Simulation summary

triclinic TiSn₂SiS₆ [P1̄], non-spin-polarized by r2SCAN+rVV10 -> mass density 3.63 g/cc, E_coh 4.38 eV atom⁻¹, N(E_F) 0.209 per eV per atom
orthorhombic neodymium yttrium scandium oxide (NdYSc₂O₆) [Pmn2₁] by DFT (r2SCAN) -> mass density 5.51 g/cc, decomposition energy (negative if stable) 12 meV atom⁻¹
PtSi3 [P4/mbm] by DFT (r2SCAN) -> formation enthalpy -0.15 eV atom⁻¹
Li3Ca2SbO6 [C2/m] by AFQMC on cohesion (with the RPA's size correction) -> AFQMC cohesive energy 4.74 eV atom⁻¹, fraction of the cohesive energy due to electron correlation 39 %
orthorhombic sodium gallium arsenide (Na₃GaAs₂) [Ibam] by DFT (r2SCAN) -> formation enthalpy -0.57 eV atom⁻¹
monoclinic BaHgGe₂O₆ [P2₁/c] by DFT (r2SCAN) -> formation enthalpy -1.81 eV atom⁻¹
Cr3Ni3Pd [I4mm] by DFT (r2SCAN) -> net spin moment 0.14 μB/atom
monoclinic strontium calcium oxide (Sr₃Ca₂O₅) [C2/m] by DFT (r2SCAN) -> formation enthalpy -3.04 eV atom⁻¹
tetragonal Pd₈Pb intermetallic [I4/mmm], double counting: fixed, bands: pbesol, kelvin: 600 by PBEsol+DMFT at 600 K with a fixed double counting -> magnetic-ion contribution to the states at the poorer edge of the DMFT gap (0 if there is no gap or a wide band sets it) 0.00 %
tetragonal sodium vanadium oxide (NaV₄O₈) [I4̄], element: Na by DFT (r2SCAN) -> calculated band gap after complete Na removal 0.00 eV
Zr3Pt4Sb4 [Pc] by DFT (r2SCAN) -> mass density 10.04 g/cc, decomposition energy (negative if stable) 6 meV atom⁻¹, E_coh 5.54 eV atom⁻¹
monoclinic Al₄SiC₂ [P2₁/c] by DFT (r2SCAN) -> volume 13.2 A^3/atom